Simulation summary

r²SCAN run on Au2LaCa (space group P21/m) finished: mean Bader charge (Ca) = 1.40 e, mean Bader charge (La) = 1.48 e, mean Bader charge (Au) = -1.44 e
r²SCAN run on Hf2Fe2Ge2C (space group C2/m) finished: mean Bader charge (Hf) = 1.72 e, mean Bader charge (Fe) = 0.24 e, mean Bader charge (Ge) = -1.05 e, mean Bader charge (C) = -1.81 e
r²SCAN run on PrAlO3 (space group Pm-3m) finished: mean Bader charge (Pr) = 2.23 e, mean Bader charge (Al) = 2.60 e, mean Bader charge (O) = -1.61 e
r²SCAN run on Sn5Ga (space group Cmmm) finished: mean Bader charge (Ga) = -0.04 e, mean Bader charge (Sn) = 0.01 e
r²SCAN run on Au2Cu2Pt (space group Cmmm) finished: mean Bader charge (Pt) = -0.45 e, mean Bader charge (Cu) = 0.40 e, mean Bader charge (Au) = -0.17 e
r2SCAN+rVV10 run on Sc3YCa3Te8 (space group R-3m) finished: mean Bader charge (Ca) = 1.43 e, mean Bader charge (Y) = 1.81 e, mean Bader charge (Sc) = 1.63 e, mean Bader charge (Te) = -1.37 e
r2SCAN+rVV10 run on C9H12ClN3O4 (space group P-1) finished: mean Bader charge (C) = 0.34 e, mean Bader charge (H) = 0.27 e, mean Bader charge (O) = -0.87 e, mean Bader charge (N) = -0.72 e, mean Bader charge (Cl) = -0.75 e
r²SCAN run on Y8ZnIn3 (space group P63mc) finished: mean Bader charge (Y) = 1.22 e, mean Bader charge (Zn) = -2.46 e, mean Bader charge (In) = -2.45 e
r²SCAN run on BaSr4Ag (space group P21/m) finished: mean Bader charge (Ba) = 0.59 e, mean Bader charge (Sr) = 0.44 e, mean Bader charge (Ag) = -2.34 e
r²SCAN run on Sn3CoAg2Se8 (space group R-3m) finished: mean Bader charge (Ag) = 0.34 e, mean Bader charge (Co) = 0.68 e, mean Bader charge (Sn) = 1.33 e, mean Bader charge (Se) = -0.67 e
r2SCAN+U+rVV10 run on C6H18Mn2O16 (space group P-1) finished: mean Bader charge (Mn) = 1.61 e, mean Bader charge (H) = 0.58 e, mean Bader charge (C) = 1.16 e, mean Bader charge (O) = -1.28 e
r²SCAN run on LaNi4Ge2 (space group R-3m) finished: mean Bader charge (La) = 1.46 e, mean Bader charge (Ni) = -0.16 e, mean Bader charge (Ge) = -0.42 e
r²SCAN run on Sn2AgPtBa (space group P4/nmm) finished: mean Bader charge (Ba) = 1.29 e, mean Bader charge (Pt) = -1.34 e, mean Bader charge (Ag) = -0.42 e, mean Bader charge (Sn) = 0.24 e
r²SCAN run on ZnPd6V2 (space group Fmmm) finished: mean Bader charge (V) = 1.28 e, mean Bader charge (Pd) = -0.51 e, mean Bader charge (Zn) = 0.47 e
r²SCAN run on CoMn4V5 (space group P4/mmm) finished: mean Bader charge (V) = 0.68 e, mean Bader charge (Mn) = -0.61 e, mean Bader charge (Co) = -0.98 e
r²SCAN run on SnZnKCs (space group P21/m) finished: mean Bader charge (Cs) = 0.67 e, mean Bader charge (K) = 0.74 e, mean Bader charge (Zn) = -0.22 e, mean Bader charge (Sn) = -1.18 e
r²SCAN run on Zr2Gd2O7 (space group P21/c) finished: mean Bader charge (Gd) = 2.16 e, mean Bader charge (Zr) = 2.64 e, mean Bader charge (O) = -1.37 e
r2SCAN+rVV10 run on SnSrSb (space group P4/nmm) finished: mean Bader charge (Sr) = 1.41 e, mean Bader charge (Sn) = -0.10 e, mean Bader charge (Sb) = -1.31 e
r2SCAN+rVV10 run on P4O6Se (space group P21/c) finished: mean Bader charge (P) = 2.42 e, mean Bader charge (O) = -1.57 e, mean Bader charge (Se) = -0.27 e
r2SCAN+rVV10 run on AgK2Cl3F (space group Immm) finished: mean Bader charge (K) = 0.87 e, mean Bader charge (Ag) = 0.97 e, mean Bader charge (Cl) = -0.67 e, mean Bader charge (F) = -0.70 e
r²SCAN run on Zn4Au3AgSr2 (space group P-4m2) finished: mean Bader charge (Sr) = 1.45 e, mean Bader charge (Ag) = -0.42 e, mean Bader charge (Au) = -1.11 e, mean Bader charge (Zn) = 0.21 e
r²SCAN run on Sc2HfZn6 (space group P6/mmm) finished: mean Bader charge (Sc) = 1.51 e, mean Bader charge (Hf) = 1.35 e, mean Bader charge (Zn) = -0.73 e
r2SCAN+rVV10 run on BaAg2Te2 (space group P-1) finished: mean Bader charge (Ag) = 0.12 e, mean Bader charge (Ba) = 1.39 e, mean Bader charge (Te) = -0.81 e
r2SCAN+rVV10 run on C25H30Ag2B2F8N10O2 (space group P1) finished: mean Bader charge (Ag) = 0.69 e, mean Bader charge (B) = 2.52 e, mean Bader charge (C) = 0.41 e, mean Bader charge (O) = -1.17 e, mean Bader charge (N) = -1.12 e, mean Bader charge (H) = 0.13 e
r²SCAN run on Zr2YAs3 (space group Immm) finished: mean Bader charge (Y) = 1.73 e, mean Bader charge (Zr) = 1.71 e, mean Bader charge (As) = -1.72 e
r²SCAN run on Ba2SrWO6 (space group Fm-3m) finished: mean Bader charge (Ba) = 1.62 e, mean Bader charge (Sr) = 1.57 e, mean Bader charge (W) = 3.16 e, mean Bader charge (O) = -1.33 e
r²SCAN run on Al6Cu6Mg (space group Immm) finished: mean Bader charge (Mg) = 1.63 e, mean Bader charge (Cu) = -1.23 e, mean Bader charge (Al) = 0.96 e
r2SCAN+rVV10 run on TlCsGeOSe2 (space group C2/m) finished: mean Bader charge (Cs) = 0.82 e, mean Bader charge (Tl) = 0.51 e, mean Bader charge (Ge) = 1.61 e, mean Bader charge (O) = -1.29 e, mean Bader charge (Se) = -0.83 e
r²SCAN run on Zn2Ni7La3 (space group R-3m) finished: mean Bader charge (La) = 1.24 e, mean Bader charge (Ni) = -0.51 e, mean Bader charge (Zn) = -0.07 e
r²SCAN run on ZrNiIn (space group Pmma) finished: mean Bader charge (Zr) = 1.48 e, mean Bader charge (Ni) = -1.15 e, mean Bader charge (In) = -0.33 e
r²SCAN run on Ga2AgMg6 (space group C2/m) finished: mean Bader charge (Mg) = 1.16 e, mean Bader charge (Ag) = -1.73 e, mean Bader charge (Ga) = -2.61 e
r²SCAN run on orthorhombic Fe3B (space group Pnma) finished: mean Bader charge (Fe) = 0.25 e, mean Bader charge (B) = -0.75 e